Calculations on B on Si's site next to C on Si's site in β-Si3N4 in P63/m (charge +1, spin 1, about Cs symmetry, nucleus: Si with 4 N at 1.73 to 1.75 Å, 3.15 Å from the atom with the most spin, mean of 2 alike) with DFT-HSE06 (remark: the isotropic part lacks core polarization) yield a Si-29 contact hyperfine constant of 3.16 MHz and a ²⁹Si dipolar hyperfine coupling T (A∥ = a_iso + 2T) of -0.50 MHz.

With DD-PBE0 on HSE06 geometries, we obtain for a substitutional cadmium atom in silicon (Si) (charge 0, spin 1, about C3v symmetry, nucleus: Si with 3 Si at 2.31 to 2.34 Å and 1 Cd at 2.57 Å, with the most spin, mean of 3 alike) (remark: the ground state is unsure; the isotropic part lacks core polarization) a Si-29 contact hyperfine constant of -30.3 MHz and a ²⁹Si dipolar hyperfine coupling T (A∥ = a_iso + 2T) of -15.2 MHz.

Calculations on a carbon self-interstitial in 3C-silicon carbide in #216 (3C polytype, charge 0, spin 1, about D2d symmetry, nucleus: Si with 4 C at 1.85 to 1.89 Å, 4.37 Å from the atom with the most spin, mean of 8 alike) with DD-PBE0 on HSE06 geometries (remark: the isotropic part lacks core polarization) yield a Si-29 contact hyperfine constant of -7.87 MHz and a ²⁹Si dipolar hyperfine coupling T (A∥ = a_iso + 2T) of -0.78 MHz.

Calculations on the hydrogen-nitrogen pair (Hᵢ–N_O) in alpha-quartz silicon dioxide (charge +1, spin 1/2, about C1 symmetry, nucleus: Si with 3 O at 1.58 to 1.59 Å and 1 N at 1.80 Å, 1.8 Å from the atom with the most spin, mean of 2 alike) with DD-PBE0 on HSE06 geometries (remark: the isotropic part lacks core polarization) yield a Si-29 contact hyperfine constant of 32.6 MHz and a ²⁹Si dipolar hyperfine coupling T (A∥ = a_iso + 2T) of 0.46 MHz.

With DD-PBE0 on HSE06 geometries, we obtain for an interstitial fluorine atom in zinc-blende Si₀.₅Ge₀.₅ (an ordered alloy, charge 0, spin 1/2, about Cs symmetry, nucleus: Si with 4 Ge at 2.38 to 2.40 Å, 5.51 Å from the atom with the most spin) (remark: this charge is never the stable one; the isotropic part lacks core polarization) a Si-29 contact hyperfine constant of -31.9 MHz and a ²⁹Si dipolar hyperfine coupling T (A∥ = a_iso + 2T) of -2.47 MHz.

Calculations on the vacancy-nitrogen pair (V_O–N_O) in sinoite (disilicon dinitride oxide) (charge +2, spin 1/2, about Cs symmetry, nucleus: Si with 4 N at 1.68 to 1.75 Å, 1.68 Å from the atom with the most spin, mean of 2 alike) with r2SCAN on HSE06 geometries (remark: the isotropic part lacks core polarization) yield a Si-29 contact hyperfine constant of 35.2 MHz and a ²⁹Si dipolar hyperfine coupling T (A∥ = a_iso + 2T) of -0.88 MHz.